Calculated properties

HSE06 gives a (100)-oriented surface of STe2Zn3 (space group Imm2, no. 44) (12.4 Å thick) a conduction band minimum below the vacuum level of 3.25 eV.
PBEsol predicts that a neutral missing selenium atom in a sheet of ordered InSe0.5S0.5 (calculated in a cell of 32 atoms) (remark: doubtful) has a conduction band minimum below the vacuum level of 4.53 eV.
HISS gives a (110)-oriented surface of C2CuNa (space group P4/mmm, no. 123) (7.9 Å thick) a conduction band minimum below the vacuum level of 3.38 eV.
rMS-RPBEl gives a two-dimensional (2D) nanosheet of HfO6SiSn2 (space group R3, no. 146) (4-layer) (remark: doubtful) a conduction band minimum below the vacuum level of 2.12 eV.
HSE06 gives a (010)-oriented surface of AlAs3BGa (space group Cm, no. 8) (7.5 Å thick) a conduction band minimum below the vacuum level of 4.25 eV.
HISS predicts that a (010)-oriented surface of AcCFN2 (space group P21/m, no. 11) (12.3 Å thick) has a conduction band minimum below the vacuum level of 0.90 eV.
PBEsol predicts that a (11-20)-oriented surface of CsSbSn (space group P63mc, no. 186) (4.5 Å thick) has a conduction band minimum below the vacuum level of 2.09 eV.
HISS gives a (010)-oriented surface of NbO4Rh (space group P2/c, no. 13) (11.4 Å thick) a conduction band minimum below the vacuum level of 5.25 eV.
SOGGA gives a two-dimensional (2D) nanosheet of Bi2In2Sb2Te9 (space group C2/m, no. 12) (2-layer) a conduction band minimum below the vacuum level of 4.74 eV.
LDA predicts that a (010)-oriented surface of PbSSeSn (space group Cm, no. 8) (12.6 Å thick) has a conduction band minimum below the vacuum level of 3.86 eV.
PBEsol+D3(BJ) gives a (110)-oriented surface of As2SiSr (space group I-42d, no. 122) (12.6 Å thick) a conduction band minimum below the vacuum level of 3.07 eV.
HSE06+D3 predicts that a two-dimensional (2D) nanosheet of boron monoselenide (space group Fmm2, no. 42) (3-layer) has a conduction band minimum below the vacuum level of 2.75 eV.